Computed values

When the Ga_In–Mo_In complex in bixbyite indium(III) oxide (charge +1, spin 1, on the In site with 6 O at a mean 2.18 Å and the In site with 6 O at a mean 2.19 Å, about C1 symmetry, nucleus: In with 6 O at 2.12 to 2.25 Å, 3.32 Å from the atom with the most spin) is calculated with HSE06 (remark: the isotropic part lacks core polarization), the principal ¹¹⁵In hyperfine coupling constant of smallest magnitude is 110 MHz, the intermediate-magnitude principal value of the ¹¹⁵In hyperfine tensor is 110 MHz and the principal ¹¹⁵In hyperfine coupling constant of largest magnitude is 115 MHz.